Computed values

| formula | symmetry | system | method | remark | result |
|---|---|---|---|---|---|
| Cs2IrOCl5 | Cmcm | (001) surface, 17.3 Å film | HISS | - | calculated E_gap 3.39 eV |
| Sn3Ge2SiC2 | Pm | - | DFT-PBEsol | doubtful: the cell and its end members may not have kept one structure | mixing energy relative to Ge5SiC2 and Sn5SiC2 in the Pm structure 54.64 meV atom⁻¹ |
| ZnCdSc4O8 | F-43m | neutral Sc vacancy (V_Sc), supercell size: 28 atoms | DFT-PBEsol | - | cell spin magnetic moment 2.985 μ_B; maximum site-projected spin moment 0.454 μ_B |
| PdSr2 | Pnma | (001) face, 14.5 Å thick film | PET-MAD-S 1.6 (machine-learned potential) | - | E_surf 0.46 J/m² |
| ZnBe2Te3 | Cc | neutral Be vacancy (V_Be) (site 2 of 2), 36-site supercell, all Δμ = 0 relative to the elemental phases | DFT-PBEsol | doubtful | E_form 2.07 eV |
| Mn2CdBr6 | P-31m | 2D sheet, 2-layer slab | r²SCAN+rVV10 | - | valence band maximum below the vacuum level 6.60 eV |
| In2BiSbTe6 | Pm | 2D sheet, 1-layer | r²SCAN+D4 | doubtful | conduction band minimum below the vacuum level 4.64 eV |
| Ag3Pt | - | thin film exposing the (010) face, ~8 Å slab cut parallel to {110} of the cubic parent structure, with Cu occupying the outermost Ag sites | DFT-HSE06 | - | work function φ 4.63 eV |
| Sr3NbTi2O9 | P-3m1 | - | DFT-HSE06 | - | near-Fermi-level density of states (DOS, window half-width ≈ 0.4 eV) 0.166 states/eV per atom |
| Al3InP3Sb | R3m | Zn incorporated on the Al sublattice (Zn_Al) (next to 4 P), 1 of 12 replaced | DFT-HSE06 | doubtful: it includes the strain energy of another functional's geometry | substitutional energy 0.97 eV |
| CuSr2Si | R3m | neutral H interstitial defect (H_i), 28-site supercell, all Δμ = 0 relative to the elemental phases | DFT-HSE06 | doubtful: it includes the strain energy of another functional's geometry | E_form -0.41 eV |
| IrMgP | Pnma | neutral H interstitial defect (H_i), supercell size: 24 atoms | r²SCAN+SOC | - | near-Fermi-level density of states (DOS, window half-width ≈ 0.4 eV) 0.313 states/eV per atom |